First-principles data

CuAu2Ta (P4/mmm, #123), (110) slab, slab thickness = 8.2 Å; BLYP; DOS within ~0.2 eV of E_F: 0.693 states/eV per atom
SnPd6Mg5 (P2/m, #10), (001) slab, slab thickness = 13.2 Å; DFT-PBEsol; surface energy: 1.29 J m⁻²
LaSb (P4/mmm, #123), (110) slab, slab thickness = 8.8 Å; optB86b-vdW; work function: 3.63 eV
KHBr2 (I4/mcm), (100) surface, 3.6 Å film; DFT (LDA); IP: 6.93 eV
wurtzite-derived BeSiN2, Co-on-Si substitution (Co_Si), 1 of 8 replaced; r2SCAN+rVV10 (remark: doubtful: the cell isn't fully relaxed); calculated maximum gap around the Fermi energy: 3.463 eV; calculated ε(lowest unoccupied) − ε(highest occupied): 0.707 eV
NiCo4 (I4/m, #87), (110) slab, slab thickness = 3.9 Å; vdW-DF-C09 (remark: doubtful: it includes the strain energy of another functional's geometry); surface energy: 3.67 J m⁻²
Cs4BeAsP (R3m); DFT-PBEsol; volume per atom: 40.0 A^3/atom
Yb2Si2O7, slab cut parallel to the (110) plane, thickness t ≈ 11 Å; DFT-PBEsol (remark: 4f levels left out); DOS within ~0.2 eV of E_F: 3.378 states/eV per atom
Hf4ZrS5Se5 (P3m1), I substituting for Se (site 4 of 5), 1 in 15; rVV10 (remark: doubtful); net spin magnetization integrated over the cell: 0.458 μ_B; largest on-site spin moment: 0.067 μ_B
ordered In0.25Ga0.75Se (Cm, #8), ultrathin sheet, 2-layer slab; HISS; calculated minimum direct band gap: 2.597 eV; reciprocal of the direction-averaged inverse hole effective mass: 3.473 m_0
ordered Hf2Sn0.5Ge0.5 (P4/mcc, #124), (101) slab, slab thickness = 6.3 Å; DFT (r2SCAN); average distance from each atom to its closest neighbor: 2.766 angstrom; film thickness measured between the outermost atomic centers: 5.118 angstrom; minimum atomic pair distance r_min: 2.671 angstrom
AuPtLaSi2, slab cut parallel to the (100) plane, thickness ≈ 11 Å, indices referred to the ordered cell, Pd substituted for the outermost Au; hybrid DFT (HSE06); work function: 3.93 eV
Nb5Se4 (I4/m), Br substituting for Se, 1 in 12; DFT (r2SCAN); a: 9.962 angstrom; cell parameter along the c axis: 3.442 angstrom; average of the 6 shortest interatomic distances from the doping site: 2.914 angstrom; volume change per atom: 0.185 %
Cu6Pt2Mn (C2/m, #12); DFT (LDA) (remark: not the ground state); magnetic moment: 0.42 μB per atom
Cd3MgSe3Te (P3m1, #156), (11-20) slab, slab thickness = 4.4 Å; DFT (r2SCAN); electron affinity: 3.39 eV
Bi2S2Se (Immm), (010) surface, 11.1 Å film; TM; electron affinity: 4.06 eV
AuPtScMg (F-43m, #216), (110) slab, slab thickness = 9.2 Å; DFT-PBEsol; work function: 3.95 eV
Pt3Rb2S4 (Fmmm, #69), neutral S self-interstitial (S_i), 36-atom supercell, elemental reference states; hybrid DFT (HSE06) (remark: doubtful: it includes the strain energy of another functional's geometry); formation energy E_f: 0.65 eV
Al2GaInSb4 (P-42m, #111); DFT (r2SCAN); a: 7.823 angstrom; cell parameter along the c axis: 3.189 angstrom
NiIrRa2O6 (Fm-3m, #225); r2SCAN+rVV10; largest on-site spin moment: 1.754 μ_B
Zn2Ru2YC (P4/mmm, #123); DFT-PBEsol; ΔE_f: -0.29 eV per atom
YAlN2 (Pna21), (010) surface, 10.5 Å film; r2SCAN+D3(BJ); electron affinity: 1.53 eV
Al4NiSc (P21/m, #11), (110) slab, slab thickness = 11.4 Å; BEEF-vdW (remark: doubtful: it includes the strain energy of another functional's geometry); surface energy: 1.67 J m⁻²
Pt2Se3 (C2/m, #12), neutral Se-site vacancy (V_Se) (site 2 of 3), 30-site supercell; r2SCAN+D3(BJ); average outward displacement of the defect's nearest neighbors: -0.009 angstrom; greatest distance moved by any host atom: 0.087 angstrom
Cr8V (I4/mmm, #139), (110) slab, slab thickness = 12.0 Å; hybrid DFT (HSE06); calculated band-gap energy: 0.00 eV
In2Rh, slab cut parallel to the (10-10) plane, thickness t ≈ 13 Å; DFT-PBEsol; work function: 4.25 eV
Cu3Au-type Ni3Pt; DFT-PBEsol; a: 3.601 angstrom; theoretical density: 13.20 g/cm3; average distance from each atom to its closest neighbor: 2.546 angstrom; minimum atomic pair distance r_min: 2.546 angstrom; vs observed: a = 3.67 Å (cP4)
A15 Cr3Si, Sb-on-Si substitution (Sb_Si), 1 of 8 replaced; DFT-PBEsol; DOS within ~0.4 eV of E_F: 0.722 states/eV per atom
MgH2OCl2 (Pnma, #62), Se-on-Cl substitution (Se_Cl) (4-fold site), Se doping level: 12.5%; DFT-PBEsol (remark: doubtful: the moment doesn't fit the electron count, so bands are partly filled on this k-mesh); calculated maximum gap around the Fermi energy: 2.623 eV; calculated ε(lowest unoccupied) − ε(highest occupied): 0.000 eV
Zn2TlCsSb2 (P-3m1, #164); DFT (r2SCAN); calculated minimum direct band gap: 0.919 eV
FeNi6 (R-3); GAM (remark: doubtful: it includes the strain energy of another functional's geometry); ΔE_f: -0.04 eV per atom
V5B2Ge (Fmmm, #69), Ga-on-Ge substitution (Ga_Ge), 1 of 4 replaced; hybrid DFT (HSE06); substitution energy: 1.22 eV